DFT results

Crystal & Method & Remark & Result \\
\hline
rhombohedral B (011̄2) on top of M-LiTa₃O₈ (010) & r2SCAN+rVV10 with HSE06 band edges & - & valence band discontinuity ΔEv (positive if higher in B) 3.62 eV; conduction band discontinuity ΔEc (positive if higher in B) 0.77 eV \\
cubic LaRh₂ (111) on top of hexagonal La (0001) & r2SCAN+rVV10 & - & work of separation per unit area 3.08 J m⁻²; shortest distance across the interface 2.38 Å; contact potential difference (CPD) -0.41 eV \\
NbCrN/InGaP₂ (110) contact & DFT-r2SCAN & - & interface energy 0.42 J m⁻² \\
PbFCl-type LaSF (001) on top of monoclinic XeF₄ (102̄) & r2SCAN+rVV10 & - & work of separation per unit area 0.60 J m⁻²; shortest distance across the interface 2.17 Å; dipole potential step across the interface -0.81 eV \\
trigonal CaI₂ (0001) on top of rhombohedral InSe (0001) & r2SCAN+rVV10 with HSE06 band edges & - & valence band discontinuity ΔEv (positive if higher in CaI₂) -1.35 eV; conduction band discontinuity ΔEc (positive if higher in CaI₂) 1.80 eV \\
Hf₀.₇Tm₀.₃O₁.₈₅ on top of InGaAs₂ & dielectric-dependent PBE0 & a learned potential made the glass; this method failed its lab check; 4f levels left out & calculated Eg of the dielectric 6.093 eV \\
amorphous B0.5Ga0.5O1.09N0.27 on 4H-SiC & DFT-r2SCAN & a learned potential made the glass & insulator density 3.406 g/cm^3; insulator's high-frequency relative permittivity ε∞ 2.925 \\
amorphous Zr0.9Ga0.1O1.95 on 4H-SiC & r2SCAN with hybrid band edges & a learned potential made the glass & VBO (barrier for holes from 4H-SiC into Zr₀.₉Ga₀.₁O₁.₉₅) 2.12 eV \\
YIn₃/diamond (111) contact & DFT-r2SCAN & - & interface energy 2.92 J m⁻² \\
La₀.₅Y₀.₅ScO₃/BaTiO₃ heterostructure, pseudomorphic on La₀.₅Y₀.₅ScO₃(001) & a dielectric-dependent hybrid+SOC & this method failed a lab check: barrier for electrons & conduction band discontinuity ΔEc (positive if higher in BaTiO₃) -2.806 eV \\
TaN (112̄0) [P6̄m2] on top of cubic CoSi₂ (111) & r2SCAN+rVV10 & - & work of separation per unit area 3.13 J m⁻²; shortest distance across the interface 1.83 Å; contact potential difference (CPD) -0.60 eV \\
Ge/In₀.₃₁₂₅Al₀.₆₈₇₅P heterostructure, pseudomorphic on Ge(110) & HSE06+SOC & - & valence band discontinuity ΔEv (positive if higher in Ge) 1.426 eV; calculated band gap of Ge 0.716 eV; calculated band gap of In₀.₃₁₂₅Al₀.₆₈₇₅P 2.173 eV \\
TaIr/CdZnTe₂ (110) contact & DFT-r2SCAN & - & interface energy 1.44 J m⁻² \\
cubic ScAl₃ (111) on top of monoclinic Ta₂O₅ (100) & r2SCAN+rVV10 & - & shortest distance across the interface 1.86 Å; dipole potential step across the interface -0.06 eV \\
HfOs/ZnO (0001) contact & r2SCAN with HSE06 band edges & this method failed its lab check & n-SBH -0.47 eV; p-SBH 2.97 eV \\
hexagonal La (0001) on top of trigonal Cs₂PtC₂ (101̄0) & r2SCAN+rVV10 & this method failed a lab check: work of separation & work of separation per unit area 0.27 J m⁻² \\
monoclinic As₂Se₃ (010) on top of antiferroelectric PbZrO₃ (100) & r2SCAN+rVV10 & - & work of separation per unit area 0.51 J m⁻²; shortest distance across the interface 1.85 Å; dipole potential step across the interface 0.68 eV \\
cubic PbS (100) on top of cubic SrTe (100) & r2SCAN+rVV10 & - & work of separation per unit area 0.44 J m⁻²; shortest distance across the interface 3.15 Å; dipole potential step across the interface 0.25 eV \\
largely disordered Al₃Ca electrode on HfO₂ & r2SCAN with HSE06 band edges & a learned potential made the glass; doubtful & p-SBH 4.528 eV \\
film of Cd (0001) on rutile-structured RuO₂ (110) & r2SCAN+rVV10 & - & interface distance d_int 1.42 Å \\
crystalline MoTi electrode on HfO₂, with 7 O/nm² at the interface & DFT-r2SCAN & a learned potential made the glass; this method failed its lab check & metal gate effective work function 3.940 eV \\
Al₀.₀₆₂₅Ga₀.₉₃₇₅N/Al₀.₃₇₅Ga₀.₆₂₅N heterostructure, pseudomorphic on GaN(0001) & HSE06+SOC & this method failed a lab check: barrier for holes & valence band discontinuity ΔEv (positive if higher in Al₀.₀₆₂₅Ga₀.₉₃₇₅N) 0.191 eV \\
In₀.₅Al₀.₃₇₅Ga₀.₁₂₅As/In₀.₉₃₇₅Al₀.₀₆₂₅P heterostructure, pseudomorphic on In₀.₉₃₇₅Al₀.₀₆₂₅P(110) & HSE06+SOC & - & conduction band discontinuity ΔEc (positive if higher in In₀.₉₃₇₅Al₀.₀₆₂₅P) 0.004 eV; valence band discontinuity ΔEv (positive if higher in In₀.₅Al₀.₃₇₅Ga₀.₁₂₅As) 0.299 eV; calculated band gap of In₀.₅Al₀.₃₇₅Ga₀.₁₂₅As 1.222 eV; calculated band gap of In₀.₉₃₇₅Al₀.₀₆₂₅P 1.525 eV \\
Fm-3m Pt(111) on R-3m Sb2Te3(0001) & r2SCAN+rVV10 & - & shortest distance across the interface 2.53 Å; dipole potential step across the interface 1.22 eV \\
PdAs2 on 6H-SiC(000-1) & DFT-r2SCAN & - & interface energy 1.58 J m⁻² \\
Ti/InAs (001) contact & r2SCAN with HSE06 band edges & this method failed a lab check: a barrier's change between two contacts on one III–V crystal; this method failed a lab check: a barrier's change between two nitrides or other such compounds on Si or Ge & n-SBH -0.42 eV; p-SBH 0.67 eV \\
film of Na (110) on rutile-structured SnO₂ (101) & r2SCAN+rVV10 & - & interface distance d_int 0.70 Å \\
Pnma Ca2Sn(101) on C2/m MgV2O6(001) & r2SCAN+rVV10 with HSE06 band edges & - & valence band discontinuity ΔEv (positive if higher in Ca₂Sn) 3.28 eV; conduction band discontinuity ΔEc (positive if higher in Ca₂Sn) -0.33 eV \\
face-centered cubic Au (111)/monoclinic BeP₂ (110) & r2SCAN+rVV10 with HSE06 band edges & this method failed a lab check: a barrier's change between two metals on one substrate & n-SBH 0.88 eV; p-SBH 0.67 eV \\
ErPt₃/AlN (0001) contact & DFT-r2SCAN & - & interface energy 1.60 J m⁻² \\
I-42d CdSnAs2(110) on Fm-3m BaS(100) & r2SCAN+rVV10 with HSE06 band edges & - & valence band discontinuity ΔEv (positive if higher in CdSnAs₂) 1.58 eV; conduction band discontinuity ΔEc (positive if higher in CdSnAs₂) -1.30 eV \\
In₀.₁₈₇₅Al₀.₃₁₂₅Ga₀.₅As/In₀.₀₆₂₅Ga₀.₉₃₇₅As₀.₉₃₇₅P₀.₀₆₂₅ heterostructure, pseudomorphic on GaAs(001) & HSE06+SOC & - & conduction band discontinuity ΔEc (positive if higher in In₀.₀₆₂₅Ga₀.₉₃₇₅As₀.₉₃₇₅P₀.₀₆₂₅) -0.201 eV; valence band discontinuity ΔEv (positive if higher in In₀.₁₈₇₅Al₀.₃₁₂₅Ga₀.₅As) -0.102 eV; calculated band gap of In₀.₁₈₇₅Al₀.₃₁₂₅Ga₀.₅As 1.550 eV; calculated band gap of In₀.₀₆₂₅Ga₀.₉₃₇₅As₀.₉₃₇₅P₀.₀₆₂₅ 1.247 eV \\